{"compound": "monoclinic Bi1 Sb1 Se1 Te2", "space_group": "No. 12", "system": "isolated sheet, 3-layer stack", "method": "PBE+D3(BJ)", "CBM depth below vacuum [eV]": 4.51}
{"compound": "monoclinic I4 Pb1 Sn1", "space_group": "No. 10", "system": "isolated sheet, 2-layer stack", "method": "HSE06@PBE", "CBM depth below vacuum [eV]": 3.54}
{"compound": "KTlCl2", "space_group": "P-3m1", "system": "(10-10) surface, 15.0 Å film", "method": "SCAN", "CBM depth below vacuum [eV]": 2.26}
{"compound": "tetragonal zirconium silicon sulfide", "space_group": "No. 129", "system": "(100) facet, thickness t = 7.0 Å", "method": "PBEsol", "CBM depth below vacuum [eV]": 4.76}
{"compound": "tetragonal calcium hydride bromide", "space_group": "No. 129", "system": "isolated sheet, 2-layer stack", "method": "HSE06@PBE", "CBM depth below vacuum [eV]": 2.00}
{"compound": "rhombohedral ordered Cd₀.₂Zn₀.₈Se", "space_group": "No. 160", "system": "(11-20) facet, thickness t = 6.2 Å", "method": "r2SCAN", "CBM depth below vacuum [eV]": 3.78}
{"compound": "tetragonal ordered Sn₀.₅Ge₀.₅O₂", "space_group": "No. 88", "system": "(001) facet, thickness t = 5.4 Å", "method": "MS2", "CBM depth below vacuum [eV]": 6.19}
{"compound": "trigonal Hf1 S6 Zr2", "space_group": "No. 164", "system": "(11-20) facet, thickness t = 9.4 Å", "method": "r²SCAN+rVV10", "CBM depth below vacuum [eV]": 4.91}
{"compound": "orthorhombic magnesium silicon nitride", "system": "(100) facet, thickness t = 10.6 Å", "method": "PBE", "CBM depth below vacuum [eV]": 2.62}
{"compound": "disilicon dinitride oxide", "system": "(010)-oriented film, with a thickness of about 8 Å", "method": "PBEsol", "CBM depth below vacuum [eV]": 3.57}
{"compound": "tetragonal hafnium disulphide", "space_group": "No. 122", "system": "(110) facet, thickness t = 7.8 Å", "method": "LDA", "remark": "doubtful: the cells may differ in a second way, such as a distortion that only some of them made, so their differences needn't come from the stated change", "CBM depth below vacuum [eV]": 5.09}
{"compound": "AlTaO4", "space_group": "Pbcn", "system": "(010) surface, 5.6 Å film", "method": "PBE0@PBE", "CBM depth below vacuum [eV]": 2.09}
{"compound": "rhombohedral ordered Mg₀.₅Zn₀.₅O", "space_group": "No. 160", "system": "(11-20) facet, thickness t = 6.5 Å", "method": "PBEsol", "CBM depth below vacuum [eV]": 3.57}
{"compound": "trigonal Br6 Mg1 Sn2", "space_group": "No. 162", "system": "(10-10) facet, thickness t = 18.2 Å", "method": "HSE06@PBE", "CBM depth below vacuum [eV]": 3.55}
{"compound": "CaAsTe3", "space_group": "R-3", "system": "sheet, 2 layers", "method": "r²SCAN+D4", "CBM depth below vacuum [eV]": 4.69}
{"compound": "orthorhombic ordered Ge₀.₅Si₀.₅O₂", "space_group": "No. 20", "system": "(110) facet, thickness t = 15.2 Å", "method": "PBE", "CBM depth below vacuum [eV]": 4.31}